Task: estimate the DFT-r2SCAN result for an O atom (bonded to 2 In and 1 Zn; 3.26 Å from the defect) at interstitial H (charge -1; as a hydroxyl; nearest metals Ga at 2.4 Å, Zn at 2.6 Å, In at 2.8 Å, Ga at 3.1 Å and Zn at 3.3 Å) in amorphous InGaZnO4 (remark: such values missed their lab check; a learned potential made the glass; metals trap two of the electrons, and in HSE06 such forms are almost never as stable as charge +1; includes a lasting rearrangement of the glass).
Answer: nuclear quadrupole coupling constant C_Q of ¹⁷O 5.39 MHz and EFG asymmetry parameter η 0.14